PET-MAD (a learned potential) predicts that silicon diffusion from Si³⁺ to Si⁴⁺ via substitutional Ge on the O site in model A of the Si(001)/SiO₂ interface (across-type hop 2, ∠Si–O–Si = 124°) has an energy change in the hop of -0.120 eV. r2SCAN (CP2K, on a learned potential's structure, mesh ang: 28, transmission mesh ang: 130) gives the Ru (101̄4) grain boundary (structure 2) a specific resistance of 0.512 fΩ m². BEEF-vdW (VASP) gives oxygen on Pd_ML/Au(111) exposed to 1 L O₂ at 700 K an adsorption energy of the last O atoms of -1.19 eV and a mean O adsorption energy of -1.17 eV. r2SCAN (VASP, free layers: 3, k points: 12, layers: 7) gives O/Tc(1 ML)/Ir/Re(0001) a O adsorption energy at 1/4 ML of -3.96 eV and a change in work function at 1/4 ML of -0.22 eV. HSE06 (our DFT code, on a learned potential's structure, mesh ang: 24) gives the Σ5(310) Ir tilt boundary decorated with Cl at the open substitutional site a segregation energy per defect of -2.87 eV. r2SCAN meta-GGA gives a Σ5(310) GB in Ir with interstitial C at site 1 a segregation energy per defect of -1.70 eV, a boundary energy of 0.52 J/m², an excess volume of 0.583 Å and a specific resistance of 0.779 fΩ m². HSE06 hybrid DFT gives B hopping along Si¹⁺-Si¹⁺-O at a Si(110)/SiO2 interface, model C (entry 42: Si-Si 2.33 Å, Si-O-Si 140°) with charge +1 an energy change in the hop of -0.700 eV. r2SCAN meta-GGA predicts that the Sb-doped a-Ni₀.₅₀Si₀.₅₀/Si contact (sample 4, dopant on Si site 3 in plane 4, with 4 Si neighbors) has a volume added by the dopant of 8.51 Å³, an energy left once the dopant is taken out of 0.0013 eV and a volume change left once the dopant is taken out, in size of 0.43 Å³. HSE06 (our DFT code, free layers: 2, k points: 12, layers: 4) predicts that O/Cu(111) (ε = +9%) has a O adsorption energy at 1/4 ML of -1.60 eV, a O adsorption energy from 1/4 to 1/2 ML of -0.51 eV and a change in work function at 1/4 ML of 1.04 eV. r2SCAN (our DFT code, on a learned potential's structure, mesh ang: 32) gives the Mo Σ13(510) GB with substitutional C at the small-volume site a segregation energy per defect of -1.39 eV and a boundary energy of 1.08 J/m². r2SCAN (our DFT code, on a learned potential's structure, mesh ang: 23) predicts that a Σ = 3 (111) boundary in molybdenum with the atom at its crowded site removed has a segregation energy per defect of -3.19 eV and a boundary energy of 2.00 J/m². r2SCAN (our DFT code, four layers) gives O/Cr(110) (ε = +3%) a O adsorption energy from 1/2 to 1 ML of -3.29 eV. r2SCAN meta-GGA gives a (10-12) grain boundary in Ru with C in hole 2 a segregation energy per defect of -0.96 eV, a boundary energy of 0.11 J/m² and an excess volume of 0.364 Å. r2SCAN meta-GGA predicts that the As dopant occupying void site 2, surrounded by 4 Zr and 3 Si atoms, in the film of amorphous-Zr₀.₅₀Si₀.₅₀-on-Si contact sample 2 has a volume added by the dopant of 7.94 Å³, an energy left once the dopant is taken out of 0.00069 eV and a volume change left once the dopant is taken out, in size of 0.098 Å³. the mean of r2SCAN and BEEF-vdW predicts that O₂ on 1/4 ML O/Re(0001) (remark: may be unconverged) has a work function before O2 arrives of 5.23 eV. r2SCAN (our DFT code, on a learned potential's structure, grain ang: 11.5, mesh ang: 24, relaxed ang: 8.5) gives the Σ13(134) Ir grain boundary co-doped with C in interstitial position 3, F on the open Ir site and N on the tight Ir site a segregation energy per defect of -1.39 eV and a boundary energy of 0.11 J/m².